DFT results

| Compound | Symmetry | System | Method | Remark | Result |
|---|---|---|---|---|---|
| gas-phase protonolysis MoO2F2 + HN(CH3)2 → MoO2(N(CH3)2)F + HF | - | - | ωB97M-V//ωB97X-D3(BJ) | - | κ_Eck at 100 °C for the highest-lying TS 1; κ_Eck at 200 °C for the highest-lying TS 1; κ_Eck at 300 °C for the highest-lying TS 1; κ_Eck at 400 °C for the highest-lying TS 1 |
| a single Na adatom on Pt(111) | - | - | transition-state theory on RPBE with r2SCAN+rVV10's prefactor | the same calculation in r2SCAN+rVV10 missed its lab check on barriers; only a scale, as the barrier is under 3 kT | k_hop per path along the easiest direction (T = 25 °C) 5.1e+11 s⁻¹; k_hop per path along the easiest direction (T = 100 °C) 6.2e+11 s⁻¹; k_hop per path along the easiest direction (T = 250 °C) 7.8e+11 s⁻¹; k_hop per path along the easiest direction (T = 400 °C) 8.8e+11 s⁻¹ |
| a-InGaO (In:Ga = 2:1) | - | O atom (bonded to 2 In and 1 Ga; to 2 In and 2 Ga without the defect; 3.64 Å from the defect) at an O vacancy holding one H (charge -1; as H on metal; the missing O was bonded to 2 In and 2 Ga; nearest metals In at 1.9 Å, Ga at 2.1 Å, In at 2.2 Å, Ga at 2.3 Å and Ga at 3.4 Å) | r2SCAN meta-GGA | not checked against measurements; a learned potential made the glass; it may ionize in a larger cell; metals trap two of the electrons, and in HSE06 such forms are almost never as stable as charge +1; includes a lasting rearrangement of the glass; without the cell's charged background, about 0.2 eV higher per unit of positive charge; with the core hole its sign may differ | ΔEB(O 1s, initial state) with respect to the pristine-film O average 0.15 eV; initial-state ΔBE(O 1s) vs. the same atom without the defect -0.46 eV |
| reaction W((CH3)3CN)2(N(CH3)2)2* → W(CH3C(CH2)(CH3)N)((CH3)3CN)(N(CH3)2)2* + H* on Si-terminated tetragonal WSi2(112) | - | - | rev-vdW-DF2 | this method puts whole depositions too far uphill | energy of reaction with all species adsorbed separately -0.57 eV |
| monoclinic HfO2 | P21/c | interstitial P, charge +3, no free-carrier scattering, 1e20 defects/cm³ | HSE06 (partly with r2SCAN force constants) + T-matrix and Boltzmann transport | the same calculation in r2SCAN missed its lab check on dopants that give free carriers; the defect's scattering is probably a little low; the host's anharmonic force constants fit less well than usual | average rate of phonon scattering by defects at 1.5 THz 6.9 ns⁻¹; average rate of phonon scattering by defects at 2 THz 27 ns⁻¹; average rate of phonon scattering by defects at 3 THz 120 ns⁻¹; average rate of phonon scattering by defects at 4 THz 150 ns⁻¹; average rate of phonon scattering by defects at 6 THz 170 ns⁻¹; average rate of phonon scattering by defects at 8 THz 200 ns⁻¹ |
| unbroken Al-O bond near the Al2O3-on-4H-SiC(0001) interface | - | 1.3 Å into the amorphous Al2O3 from interface 1, the Si face, (0001), of 4H-SiC against Al2O3, total charge 0, reaction: among the atoms of Al-O + HF, a step that breaks O-H and forms O-H | r2SCAN+rVV10 + transition-state theory with a kT/h prefactor | one path at one site in one model; a more direct path may be much lower; not checked against measurements | log10 of the ZPE-corrected forward rate constant in s⁻¹ at 125 °C 0.2; log10 of the ZPE-corrected forward rate constant in s⁻¹ at 400 °C 5.6; log10 of the backward rate constant in s⁻¹, including ZPE correction, at 125 °C 5.2; log10 of the backward rate constant in s⁻¹, including ZPE correction, at 400 °C 8.6 |
| antipolar orthorhombic (Pbca) ZrO2 with N on 1.56% of the anion sites and Cl on 1.56% of the anion sites | - | Zr32O62NCl periodic cell, no epitaxial constraint, relaxed lattice | HSE06 on r2SCAN+rVV10 geometries | not checked against measurements | HOMO energy relative to the polar Pca2_1 phase, anion-aligned 0.03 eV; ΔE_CBM vs polar Pca21 phase (anion alignment) -0.12 eV |
| F-terminated Si(100)-(2×1) (one F per dimer atom) | - | etch step (*Ge)(*Si)(*SiF)SiF + F(g) → (*Ge)(*SiF)SiF2 + *Si• (F• breaking the Si-Si back bond; Ge in place of one of the site's Si neighbours), simulation cell of 1.18 nm² | RPBE//r2SCAN+rVV10 | not checked against measurements | E_rxn (product minus isolated reactants) -3.37 eV |
| the aqueous oxidation of the Ge-Si bond of GeH2(OH)-SiH3 (a cluster model of SiGe) by H2O2 with NH3 | - | 3 further explicit waters, etchant at 1 mol/L, its parts already together, multistep oxidation | ωB97M-V/SMD//B3LYP-D4 | this method missed its lab check | ΔG of the reactant complex vs. separated reactants (25 °C) 23.1 kJ/mol; G(TS1) − G(separated reactants) for Si–O formation at 25 °C 53.2 kJ/mol; G_rel (intermediate, scissile bond intact, 25 °C, zero at separated reactants) 42.4 kJ/mol; Gibbs energy of the second transition state relative to the separated reactants (Ge-O forms, Ge-Si breaks, O-O breaks and 2 H transfers, 25 °C) 70.2 kJ/mol; free energy of the product complex with respect to the isolated reactants at 25 °C -421.8 kJ/mol |
| Pt(111)/wz-AlN(0001)/Pt(111) heterostructure under short-circuit conditions | - | 8 cation planes thick, fcc Pt strained to fit the film, abrupt single-domain model, with 1 N removed and 1 O added for each outermost cation at its top interface, polarized toward the top interface, planes counted from the interface that the polarization points away from | r2SCAN+rVV10 | not checked against measurements; an electrode reconstructed | LDOS at EF (cation plane 7) 0.0011 per eV per cation; LDOS at EF (cation plane 8) 0.021 per eV per cation |
| Ga/Lu co-doped zinc-blende AlN (16.7% Ga and 16.7% Lu, as fractions of cation sites) | - | 0 GPa, Al32Ga8Lu8N48 quasirandom supercell, single configuration | r2SCAN+rVV10 | - | mean net Bader charge of Al 2.49 e; mean net Bader charge of Lu 1.91 e; mean net Bader charge of Ga 1.60 e; mean net Bader charge of N -2.24 e |
| the reaction Ni(acac)2(g) + 3 N2H4(g) → Ni(s) + 6 HCN(g) + 4 CO(g) + 10 H2(g) | - | acac: acetylacetonate | optB88-vdW//rev-vdW-DF2 | this method missed its lab check, putting depositions too far uphill | electronic energy change of the reaction, ΔE 12.67 eV; free energy change of the reaction at 200 °C, 1 bar of each gas -0.96 eV; free energy change of the reaction at 300 °C, 1 bar of each gas -3.21 eV; free energy change of the reaction at 400 °C, 1 bar of each gas -5.48 eV |
| Hf0.75Zr0.25O2:Ti (Pca2₁, Ti on 3.12% of cation sites) | - | zero external stress, single Hf23Zr8TiO64 SQS cell, lowest-lying free (unconstrained) switching path found, 32-f.u. cell | GGA-PBEsol | not checked against measurements | polarization switching barrier 56.4 meV per formula unit |
| a-GaZnO (Ga:Zn = 2:1) | - | O atom (bonded to 2 Ga and 1 Zn; 3.24 Å from the defect) at an O vacancy (charge 0; the missing O was bonded to 2 Ga and 1 Zn; nearest metals Ga at 1.4 Å, Ga at 1.7 Å, Zn at 2.1 Å, Ga at 3.5 Å and Ga at 3.8 Å) | LAK on r2SCAN geometries | such values missed their lab check; a learned potential made the glass | oxygen-17 quadrupolar coupling C_Q 2.90 MHz |
| Mo3Si | Pm-3n | free-standing 0.18 nm thick (100) film, 1 atomic layer, both faces Mo/Si-terminated, 300 K, current along the less conductive in-plane <100> axis | PBEsol + non-self-consistent spin-orbit coupling on rescaled r2SCAN geometries | not checked against measurements; partly reconstructed from the ideal cut; functionals differ widely on its moments; very sensitive to the Fermi level | G_ball/W (ΔEF = -0.2 eV) 1.59 G₀/nm; G_ball/W (ΔEF = -0.1 eV) 1.01 G₀/nm; G_ball/W (ΔEF = +0.1 eV) 2.14 G₀/nm; G_ball/W (ΔEF = +0.2 eV) 2.74 G₀/nm |
| elementary step Rh(CH2CHCH2)(CO)2* → Rh(CH2CHCH2)(CO)* + CO* over Rh(111) in the presence of 6.0 preadsorbed NH species per nm² | - | in-plane cell area 1.01 nm² | harmonic transition-state theory on optB88-vdW//rev-vdW-DF2 | the same calculation in rev-vdW-DF2 missed its lab check on clean surfaces' barriers; the layer rearranges into a higher form than its reference, and a lower one may exist; may be too fast, as any rise to the separated fragments isn't counted | log10 k_fwd (s⁻¹) at 200 °C 11.5; log10 k_fwd (s⁻¹) at 300 °C 11.8; log10 k_fwd (s⁻¹) at 400 °C 12.0; log10(sr) at 300 °C, with sr the reactive sticking coefficient without blocking by the layer 0.0 |
| CH3C(O)CHC(CH2)O on the Al/Ru-terminated (110) surface of RuAl | - | - | r2SCAN+rVV10//rev-vdW-DF2 | the same calculation in rev-vdW-DF2 missed its lab check; the slab's lower magnetic state isn't used | formation energy referenced to gas-phase CH4, H2O and H2 4.33 eV |
| Zn_Si near the a-SiO2/a-InGaZnO4 interface (model 2) | - | at a depth of 1.9 Å in amorphous SiO2 from interface 2, 4-fold coordinated by O | HSE06 hybrid DFT | one site in one model | total spin magnetic moment (q = -1) 1 μB; d(Zn–O), shortest bond of the Zn atom, q = -1 1.887 angstrom; IAO charge of the Zn atom, charge state -1 1.54 e; max. Hirshfeld spin per atom (O, q = -1) 0.56 μB |
| bare Ir(111) | - | band of the skeletal bend at CH bonded to two C and Ru (mixed with the bend of CH bonded to two C and Ir; skeletal bend at Ru bonded to five C and three Ir; the higher in wavenumber of 2 such; 2 modes per cell) at the reacting site after the step RuCp2 → Ru(C5H5)* + C5H5*, 1.0 nm² cell | r2SCAN+rVV10 | not checked against measurements; the product may have lower forms | infrared intensity I⊥ (per cell, field perpendicular to the surface plane) 4.0 km/mol |
| m-zirconium dioxide | - | vacancy–scandium complex (V_O–Sc_Zr), charge +2, spin 1/2, on the O site with 3 Zr at a mean 2.09 Å, about C1 symmetry, nucleus: Zr with 6 O at 2.03 to 2.26 Å, 3.61 Å from the atom with the most spin | DD-PBE0 on HSE06 geometries | the sign means little, as η is near 1 | quadrupole interaction constant eQV_zz/h for zirconium-91 45.7 MHz |
| a-InGaO (In:Ga = 1:2) | - | O atom (bonded to 3 Ga; 2.50 Å from the defect) at an O vacancy (charge +2; the missing O was bonded to 1 In and 2 Ga; nearest metals Ga at 1.7 Å, Ga at 2.0 Å, In at 2.5 Å, Ga at 3.0 Å and Ga at 3.0 Å) | r2SCAN meta-GGA | such values missed their lab check; a learned potential made the glass | oxygen-17 quadrupolar coupling C_Q 5.77 MHz; asymmetry parameter of the nuclear quadrupole interaction 0.13 |
| wurtzite aluminum nitride | P6_3mc, no. 186 | germanium–carbon complex (Ge_Al–C_N), charge -1, spin 1/2, about Cs symmetry, nucleus: C with 1 Ge at 1.91 Å and 3 Al at 1.93 to 1.95 Å, part of the defect, 1.91 Å from the atom with the most spin | PBEsol on HSE06 geometries | this charge is never the stable one | local spin population from Voronoi analysis 0.007 electrons |
| (-111) HfF4 surface | - | reaction Hf* + 4 F* + HCl(g) → Hf vacancy + HfF3Cl(g) + HF(g) at a top Hf atom (originally bonded to 6 F), surface area of 1.78 nm² per cell | ωB97M-V//r2SCAN+rVV10 | r2SCAN+rVV10 missed its lab check on which materials etch | overall reaction energy per removed atom 3.13 eV |
| alpha-quartz silicon dioxide | P3_221, no. 154 | tin–tin complex (Sn_Si–Sn_Si), charge -1, spin 1/2, about C1 symmetry, nucleus: Sn with 4 O at 1.94 to 2.03 Å, part of the defect, 2.03 Å from the atom with the most spin | HSE06 hybrid DFT | a lower, rearranged state exists; the isotropic part lacks core polarization | isotropic ¹¹⁹Sn hyperfine coupling constant A_iso -4786 MHz; A_dip(¹¹⁹Sn) (A∥ = A_iso + 2A_dip) -113 MHz |
| amorphous In-Ga-Zn oxide (In:Ga:Zn = 2:1:1) | - | nearest metal to an H on metal at interstitial H (charge -1) | HSE06 on r2SCAN geometries | such values missed their lab check, which had only other elements; a learned potential made the glass; some sites aren't minima in HSE06; some sites include a lasting rearrangement of the glass; most sites probably have a lower form | unsigned ¹¹⁵In QCC (C_Q), avg. of 14 In sites 250 MHz; minimum magnitude of the ¹¹⁵In quadrupolar coupling constant C_Q over 14 In sites 127 MHz; maximum magnitude of the ¹¹⁵In quadrupolar coupling constant C_Q over 14 In sites 416 MHz; site-to-site variation in the absolute ¹¹⁵In quadrupole coupling constant C_Q (1σ, 14 indium sites) 87 MHz; mean abs(C_Q) of ¹¹⁵In over 10 sites coordinated by 5 O and 1 H 248 MHz |
| cubic yttria | Ia-3, no. 206 | zirconium–calcium complex (Zr_Y–Ca_Y), lowest-energy configuration for each charge state | r2SCAN meta-GGA | the supercell may bias an open shell's anisotropy; not checked against measurements | algebraically smallest eigenvalue of Pij, the elastic dipole tensor, in the -1 charge state with EF at the valence-band edge (positive if the crystal expands) -4.4 eV; middle eigenvalue of the elastic dipole tensor, charge state -1, EF at the valence band maximum (positive for lattice expansion) -3.0 eV; highest elastic dipole principal value for the defect with charge -1, Fermi level at the top of the valence band (expansion positive) 0.1 eV |
| the aqueous cleavage of the Si-O bond of SiF3-OSi(OH)3 (a cluster model of SiO2) by water | - | 6 further explicit waters, in pure water, an alternative to the lowest path found, associative path | PBE0-D3(BJ)/SMD//B3LYP-D4 | this method missed its lab check; rough, as a constrained structure stands in for a saddle | largest free energy barrier at 25 °C measured from the reactants or any preceding minimum 32.7 kJ/mol |
| Zn(C2H5)2 on acac-precovered Mo(110) (2.3 acac/nm²) | - | 1.75 nm² cell, acac: acetylacetonate | rev-vdW-DF2 | this method missed its lab check on clean surfaces; it may split as it lands; the layer has a lower arrangement that the search missed | adsorption energy ΔE_ads (exothermic negative) -1.17 eV |
| aqueous [Pt(C2H3N3)2(H2O)2]²⁺ | - | square planar, singlet, ligand bound by 2 ring N, protonated at ring N ×2; ligand, in any protonation state: 1,2,4-triazole | ωB97M-V/SMD//B3LYP-D4 with no outer waters | - | E(HOMO) -10.134 eV; E_LUMO (possibly a diffuse state) 0.452 eV; solvation energy from a continuum solvent model -795.0 kJ/mol; electric dipole moment μ (centre-of-mass origin) 4.32 D |
| amorphous HfO2 between W(110) electrodes with 6.2 more O per nm² | - | Hf atom (bonded to 6 O at 2.03 to 2.37 Å and 1 H at 2.17 Å; bonded to the added H; 3.0 Å into the amorphous HfO2 from the electrode's outer plane) at H on O's site (1.3 Å outside the electrode's outer plane) in a stack | r2SCAN ΔSCF | atoms' shifts narrowly missed their lab check; one small model of the interface; the stack has a lower, rebuilt form; a final state screened by an electron from the metal, up to 1 eV under the poorly screened one; the oxide's binding energies are probably too high | ΔBE (Hf 4f, Fermi-referenced solid minus vacuum-referenced HfF4 gas) -8.98 eV |
| reaction of MoBr4 with N2H4 to form Mo(NH2NH)Br3 and HBr in the gas phase | - | - | PBE0-D3(BJ)//ωB97X-D3(BJ) | the same calculation in ωB97M-V missed its lab check on transition metals' reaction enthalpies | molar reaction enthalpy ΔrH at T = 298 K -2.3 kJ/mol |
| CHCCHCC on the Al-terminated (100) surface of NiAl | - | - | rev-vdW-DF2 | - | sum of net atomic Bader charges over the adsorbate -3.24 e; work function change upon adsorption at one adsorbate per 1.0 nm² -0.08 eV; highest harmonic wavenumber of the adsorbate 3021 1/cm |